Calculations on zinc-blende AlP [F-43m, No. 216] (under +4.5% shear between [110] and [001]) with DFT-r2SCAN yield a mean distance to the nearest neighbour of 2.352 Å, a shortest distance from P to its first shell of neighbours of 2.352 Å and a longest distance from P to its first shell of neighbours of 2.395 Å. Calculations on FeCo2NiN [P4/mmm, No. 123] (keeping the FeCo2PdN lattice) with DFT-r2SCAN yield a mean distance to the nearest neighbour of 2.052 Å and a mean distance from the Ni site to its 12 nearest neighbours of 2.692 Å. Calculations on Sc4BiSb3Te4 [I4mm, No. 107] (keeping the Sc4BiSb3Se4 lattice) with DFT-r2SCAN yield a mean distance to the nearest neighbour of 2.851 Å and a mean distance from the Te site to its 5 nearest neighbours of 2.809 Å. With DFT-r2SCAN, we obtain for CsBaAs [P4/nmm, No. 129] (keeping the CsBaP lattice) a mean distance to the nearest neighbour of 3.432 Å and a mean distance from the As site to its 4 nearest neighbours of 3.286 Å. With DFT-PBEsol, we obtain for Lu4Cu4O4SSe3 [P4mm, No. 99] (keeping the La4Cu4O4SSe3 lattice) a mean distance to the nearest neighbour of 2.337 Å and a mean distance from the Lu site to its 4 nearest neighbours of 2.241 Å. With DFT-r2SCAN, we obtain for LiHfIrGe [F-43m, No. 216] (keeping the LiHfIrSi lattice) a mean distance to the nearest neighbour of 2.659 Å and a mean distance from the Ge site to its 8 nearest neighbours of 2.659 Å. With DFT-r2SCAN, we obtain for ZrTi2Ni3Si3 [P3m1] (+3% biaxial strain in the (0001) plane, other dimensions held) a mean distance to the nearest neighbour of 2.414 Å, a shortest distance from Zr to its first shell of neighbours of 2.526 Å and a longest distance from Zr to its first shell of neighbours of 2.550 Å. Calculations on Sn4SSe2Te [Cmmm, No. 65] (keeping the Pb4SSe2Te lattice) with DFT-PBEsol yield a mean distance to the nearest neighbour of 3.014 Å and a mean distance from the Sn site to its 6 nearest neighbours of 3.069 Å. With HSE06+D3, we obtain for ZrTiSnSe6 [P3m1, No. 156] (+1.5% strain along the [0001] axis, no transverse cell relaxation) a mean distance to the nearest neighbour of 2.643 Å, a shortest distance from Se to its first shell of neighbours of 2.583 Å and a longest distance from Se to its first shell of neighbours of 2.674 Å. Calculations on Y2LaInO [P4/mmm, No. 123] (keeping the Y2ScInO lattice) with DFT-r2SCAN yield a mean distance to the nearest neighbour of 2.499 Å and a mean distance from the La site to its 2 nearest neighbours of 2.211 Å. With DFT-r2SCAN, we obtain for CuAu-I-type IrMn (under +1.8% shear between [110] and [001]) a mean distance to the nearest neighbour of 2.626 Å, a shortest distance from Mn to its first shell of neighbours of 2.626 Å and a longest distance from Mn to its first shell of neighbours of 2.762 Å. With DFT-r2SCAN, we obtain for Al4P2AsSb [Amm2, No. 38] (+1.5% biaxial strain parallel to (001), zero out-of-plane strain) a mean distance to the nearest neighbour of 2.454 Å, a shortest distance from P to its first shell of neighbours of 2.402 Å and a longest distance from P to its first shell of neighbours of 2.472 Å.